DFT results

PBE gives an atomically thin sheet of WTeO₆ (remark: doubtful) a mean density of states in a window of roughly ±0.2 eV centred on E_F of 0.210 states/eV per atom.
optB88-vdW gives MoZrS₄ (P2/m) a mean density of states in a window of roughly ±0.2 eV centred on E_F of 0.706 states/eV per atom and a largest single-site spin moment (m_max) of 0.000 Bohr magnetons.